First-principles data

With r²SCAN, we obtain for an extra Sb atom in organosilicate glass (SiCOH) whose bridges are one-quarter CH2 (total cell charge -1, mean over cells of the lowest-energy site) (remark: this method missed its lab check; the glass is a bond-switching model) a d_min(Sb–X), X = any neighbouring atom of 1.88 Å.
With r²SCAN, we obtain for an In atom (bonded to 5 O; 2.72 Å from the defect) at an O vacancy holding one H (charge +1; as H on metal; the missing O was bonded to 3 In and 1 Zn; nearest metals Zn at 2.1 Å, In at 2.1 Å, In at 2.6 Å, In at 3.1 Å and In at 3.2 Å) in non-crystalline In-Zn oxide of metal composition In:Zn = 1:2 (remark: such values missed their lab check, which had only other elements; a learned potential made the glass) an indium-115 quadrupolar coupling C_Q of 188 MHz and an asymmetry parameter η of the electric field gradient tensor of 0.78.
Calculations on a Ga atom (neighbours O at 1.81, 1.84, 1.85 and 1.94 Å; nearest metal Zn at 2.93 Å) in low-density amorphous InGaZnO4 (5.24 g/cm³) (quenched, defect-free, sample ID 7) with HSE06 ΔSCF on r²SCAN geometries (remark: not checked against measurements; a learned potential made the glass) yield a ΔBE(Ga 2p) relative to the Ga mean in the defect-free film of 0.06 eV.
Calculations on heavily boron-doped Si3Ge (P-4m2) with 4.17% silicon-site substitution (1.5×10²¹ cm⁻³) (ordered alloy, periodic array of neutral dopants, site beside 4 Si, at the undoped r2SCAN lattice, site symmetry -42m, no spin-orbit coupling) with r²SCAN (remark: the same calculation in HSE06 missed its lab check; another form is close in energy, and other methods may prefer it) yield a m_opt,c of the pristine host under rigid-band hole doping to the same carrier concentration of 0.374 m₀ and a Drude optical mass transverse to c for the rigid valence bands of the undoped host with the same number of holes of 0.373 m₀.
Calculations on the reaction O(surface) + Br2(g) → 2 Br(surface) + 1/2 O2(g) on (111)-oriented bixbyite In2O3 with 0.6 oxygen atoms per nm² of its clean surface exchanged for bromine at 2 Br per O (lateral cell area of 1.78 nm²) with r²SCAN+rVV10 (remark: not checked against measurements) yield a cumulative average reaction energy up to this coverage, starting from zero of -2.22 eV.
With r²SCAN, we obtain for a substitutional C impurity at the Al site in w-AlN (q = +1) (remark: such values missed their lab check) an initial-state ΔEB(N 1s), defective minus perfect crystal, for a single atom 1.6 Å from the defect centre (lower signed value of 2 site types there) of 1.69 eV and a nitrogen 1s initial-state chemical shift in binding energy, referenced to the perfect lattice and averaged over the 3 atoms in the higher-valued of 2 distinct sets lying 1.6 Å from the centre of the defect of 1.80 eV.
Calculations on the formation of MoF4 and CO2 from MoOF4 and CO by gas-phase O-atom transfer with transition-state theory with Eckart tunneling on PBE0-D3(BJ)//ωB97X-D3(BJ) (remark: the same calculation in ωB97M-V missed its lab check on rates; spin-contaminated; part of the path wasn't followed, so the barrier may be higher; needs a change of spin, so may be far slower) yield a log10 k (k in cm³ molecule⁻¹ s⁻¹, 100 °C, singlet path, high-pressure limit) of -36.2, a log10 k (k in cm³ molecule⁻¹ s⁻¹, 200 °C, singlet path, high-pressure limit) of -31.2, a log10 k (k in cm³ molecule⁻¹ s⁻¹, 300 °C, singlet path, high-pressure limit) of -27.9 and a log10 k (k in cm³ molecule⁻¹ s⁻¹, 400 °C, singlet path, high-pressure limit) of -25.6.
With PBE0-D3(BJ), we obtain for the gas-phase reaction ZrCl3(Me-amd) → ZrCl2(Me-amd) + Cl (Me-amd: N,N'-dimethylacetamidinato) (remark: not checked against measurements) a bond strength as the dissociation enthalpy at T = 298 K of 455.8 kJ/mol and a reaction entropy at a temperature of 298 K and a pressure of 1 bar of 122 J/(mol K).
Calculations on a V_O–H complex near the a-Al2O3/bixbyite In2O3(001) interface (4.7 Å inside the bixbyite In2O3 layer, measured from interface 1) with HSE (remark: one site in one model; the passivant doesn't stay bonded at the defect; its depth differs with its charge; this method missed its lab check) yield an E(+3/+1) − EV in bixbyite In2O3 of 2.16 eV.
With r²SCAN ΔSCF, we obtain for an O atom (neighbours Zn at 1.93 Å (which has 4 O), Zn at 1.98 Å (3 O), In at 2.18 Å (5 O), In at 2.44 Å (5 O); 2.83 Å from the defect) at an O vacancy holding two H (charge 0; as two H on metals; the missing O was bonded to 2 In and 1 Zn; nearest metals Zn at 1.9 Å, In at 2.0 Å, In at 2.1 Å, In at 3.1 Å and In at 3.4 Å) in non-crystalline In-Zn oxide of metal composition In:Zn = 1:1 (remark: not checked against measurements; a learned potential made the glass; includes a lasting rearrangement of the glass) a ΔBE(O 1s) relative to the O mean in the defect-free film of 0.09 eV.
With DD-r²SCAN + one-dimensional multiphonon theory with HSE06 coupling, we obtain for a substitutional Hg impurity at the Hf site in baddeleyite-type HfO2 (μ_tot(q = -3) = 1 μB, μ_tot(q = -4) = 0 μB, q = -3 in a metastable atomic configuration) (remark: one charge is never the lowest (negative U); it has rearranged away from the named sites; the repulsion is overstated; such values missed their lab check badly, and real capture can be far faster) a direct multiphonon electron capture cross-section at room temperature, charge state -3 of 1.3e-21 cm².
With optB88-vdW//rev-vdW-DF2, we obtain for the elementary step *Zn(C2H5) + *IrCl3 → *Zn(C2H5)Cl + *IrCl2 on the Ir(111) surface (remark: this method puts whole depositions too far uphill; a bond is so stretched that an adsorbate may be little more than its pieces) a reaction energy for separately adsorbed reactants and products of -0.12 eV.
With transition-state theory on optB88-vdW//r²SCAN+rVV10, we obtain for MoCl5 adsorbed on a full inhibitor layer of iodoethane (bound by EtI + H* → C2H5* + HI; 4.5 per nm²) on amorphous Al2O3 with 7.2×10¹⁴ OH/cm² (lateral cell area: 1.11 nm²) (remark: not checked against measurements; one patch of a glass that a learned potential made; the slab has a lower form; with estimated vibrations) an Arrhenius activation energy of molecular desorption at 400 °C of 1.32 eV, a 250 °C rate constant for desorption as the intact molecule, as log10(k/s⁻¹) of 6.7, a 400 °C rate constant for desorption as the intact molecule, as log10(k/s⁻¹) of 9.5 and a 550 °C rate constant for desorption as the intact molecule, as log10(k/s⁻¹) of 11.3.
Calculations on the vapor-phase elimination of atomic H from As(O)H2 to give As(O)H with ωB97M-V//ωB97X-D3(BJ) (remark: not checked against measurements) yield a bond cleavage energy at 0 K of 1.64 eV.
With rev-vdW-DF2, we obtain for Ni(tmeda)Cl adsorbed on Al/Ni-terminated NiAl(110) (tmeda: tetramethylethylenediamine) (remark: this method missed its lab check; some starts fell apart, so it may be short-lived) a ΔEf (vs. Ni(s), CH4(g), NH3(g), HCl(g), H2(g)) of 3.56 eV.
With r²SCAN, we obtain for O at the coincidence interface of Rh(111) with β-Si3N4(0001) (most stable interstitial site, one solute atom per 1.56 nm², matched at 25:3 surface cells, rotated by 30°, Si3N4 strained by 2% and 2%) (remark: not checked against measurements; an idealized interface, with no sites tried inside the Si3N4) a segregation energy from interstitial solution in bulk rhodium (negative when the solute is bound) of -2.52 eV.
Calculations on Ru on the Sc sublattice at the Σ5 (210)[001] symmetric tilt GB of Cu3Au-type Al3Sc (A = 1.12 nm² per solute) with RPBE (remark: not checked against measurements) yield a ΔE_seg for the lowest-energy segregation site, bulk Al3Sc substitutional reference (negative = attractive) of -0.62 eV.
Calculations on the gas-phase ligand exchange MoH2Cp2 + AlI3 → MoHCp2I + AlHI2 with transition-state theory with Eckart tunneling on PBE0-D3(BJ)//ωB97X-D3(BJ) (remark: not checked against measurements; the pair may be trapped as a complex) yield a log₁₀ of the rate coefficient in cm³ molecule⁻¹ s⁻¹ at 100 °C in the high-pressure limit of -17.7, a log₁₀ of the rate coefficient in cm³ molecule⁻¹ s⁻¹ at 200 °C in the high-pressure limit of -17.4, a log₁₀ of the rate coefficient in cm³ molecule⁻¹ s⁻¹ at 300 °C in the high-pressure limit of -17.2 and a log₁₀ of the rate coefficient in cm³ molecule⁻¹ s⁻¹ at 400 °C in the high-pressure limit of -17.0.
With rev-vdW-DF2, we obtain for Ti(cyclo[CCHCHCHCH])Cl3 adsorbed on Al-terminated γ-TiAl(110) a shortest Ti-Al distance (adsorbate Ti, surface Al) of 2.79 Å, a shortest Ti-Ti bond length at the adsorbate/surface interface of 2.81 Å, a shortest C-Al distance (adsorbate C, surface Al) of 2.09 Å, a shortest Cl-Al distance (adsorbate Cl, surface Al) of 2.31 Å, a titanium–carbon bond length in the adsorbate of 2.19 Å and a length of the longest C-C bond within the adsorbed species of 1.48 Å.
Calculations on neutral loss of SH on electron ionization of gaseous Sc(SH)2 (products: Sc(SH)⁺ + SH + 2 e⁻) with CCSD(T)//ωB97X-D3(BJ) (remark: not checked against measurements) yield a thermodynamic threshold energy at 0 K of 10.34 eV.
Calculations on a Hf atom (bonded to 5 O at 1.93 to 2.13 Å; 2.0 Å from the defect's centre; 1.3 Å into the amorphous HfO2 from the interface) at an O vacancy (charge +2; 0.3 Å into the amorphous HfO2 from the interface) in a stack of amorphous HfO2 on amorphous SiO2 with PBEsol ΔSCF on HSE06 geometries (remark: atoms' shifts narrowly missed their lab check; one small model of the interface; includes a wider rearrangement of the stack; atoms move off their sites; the frozen core made Hf's shifts 21% too large in test molecules) yield a Hf 4f chemical shift from the average binding energy in the bulk-like region of the amorphous HfO2 in the absence of the defect of 0.86 eV, a Hf 4f core-level shift in the initial-state approximation, relative to the average for atoms inside the amorphous HfO2 in the absence of the defect of 0.73 eV and a screening contribution to the Hf 4f binding-energy shift with respect to the average inside the a-HfO2 without the defect of 0.13 eV.
Calculations on trimethylsiloxy-functionalized α-cristobalite SiO2(101) (2.4 OSiMe3 and 2.4 OH per nm²) with adsorbed CH4 (undissociated, 0.61 molecules/nm²) with HSE06-D3//r²SCAN+rVV10 (remark: not checked against measurements; one of several forms of this termination) yield an Ead (negative values indicate attraction to the surface) of -0.23 eV.
Calculations on Zr(NMe2)4 adsorbed on bare β-Ga2O3(010) (coverage 0.73 per nm², intact) with RPBE-D3//r²SCAN+rVV10 (remark: not checked against measurements; partly dissociated, with a bond stretched by over 18%; the surface is metastable, as it has a lower form; a bond of the surface opens) yield an Ead (negative values indicate attraction to the surface) of -4.55 eV.
Calculations on Te on S's site in 3R-MoS2 (R3m) (on the 3a site with 3 Mo neighbours at a mean 2.40 Å) with r²SCAN+rVV10 yield a Bader charge of the Te atom in charge state 0 of -0.05 e.
Calculations on tetragonal (P42/nmc) ZrO2 with Ba on 3.12% of the cation sites and compensating vacancies on 1.56% of the O sites (clamped to the polar phase's (001) plane at -1% biaxial strain, in its own lowest orientation, one quasi-random Zr31BaO63 cell) with HSE06 on r²SCAN+rVV10 geometries (remark: the same calculation in r2SCAN+rVV10 missed its lab check) yield a relative energy with respect to the ferroelectric Pca2_1 film of 31.7 meV per formula unit.
With r²SCAN+rVV10, we obtain for the reaction MoCl5 → MoCl4* + Cl* at a full inhibitor layer of acetylacetone (enol) (bound by Hacac → C5H7O2* + ½ H2; 3.4 per nm²) on clean TiN(100) (lateral cell area: 1.78 nm²) (remark: not checked against measurements; a product has no bond to the surface, and might desorb) a reaction energy to the adsorbed products, relative to the separated reactants of -2.18 eV.
Calculations on a substitutional Sr impurity at the In site in cubic InAs (F-43m) (each chemical potential set to the energy per atom of the pure element) with r²SCAN+rVV10 with HSE06 band edges (remark: not checked against measurements) yield an energy of defect formation with the Fermi level at the gap centre of 0.34 eV and a preferred defect charge q with the electron chemical potential at mid-gap of 0.00 e.
With harmonic transition-state theory on rev-vdW-DF2, we obtain for the surface reaction BN(ads) → B(ads) + N(ads) on Si-terminated t-WSi2(112), t = tetragonal (remark: this method missed its lab check on barriers; an adsorbed atom has sunk below the surface; the surface itself rearranges) a log10 of the site-normalized backward rate constant in s⁻¹ at unit coverages, 300 °C of 1.3.
With r²SCAN, we obtain for amorphous indium gallium oxide (In:Ga = 2:1 in atomic ratio) with interstitial chlorine (Fermi level at the conduction band edge, relative to ½Cl2) (remark: a learned potential made the glass; not checked against measurements) a standard deviation of the site-dependent formation energy for the charge state q = -1 of 0.26 eV.
With r²SCAN, we obtain for ZnO (P63mc) with Al on 2.08% of the Zn sites (8.8×10²⁰ cm⁻³) (periodic array of neutral dopants, at the undoped r2SCAN lattice) (remark: not checked against measurements) an average linear lattice strain if the cell were allowed to relax of -0.016 %, a relative c-axis expansion expected on cell optimization of 0.065 %, a relative linear expansion perpendicular to c expected on cell optimization of -0.057 %, a relative change in lattice parameter per unit dopant concentration of -0.18 Å³ and a calculated band gap change due to dopant-induced lattice strain alone of -0.001 eV.
With B2GP-PLYP-D3(BJ)//ωB97X-D3(BJ), we obtain for the gas-phase ion-pair dissociation e⁻ + CFBr2 → CFBr⁺ + Br⁻ + e⁻ (remark: not checked against measurements) a thermodynamic threshold energy at 0 K of 8.44 eV.
Calculations on cyclo[C(C(CH2)2)CHCHC(CH3)CHCH]_ad → cyclo[C(C(CH2)2)CCHC(CH3)CHCH]_ad + H_ad on the (10-15) surface of Ru with r²SCAN+rVV10//rev-vdW-DF2 (remark: not checked against measurements) yield a reaction energy for separately adsorbed reactants and products of -0.28 eV.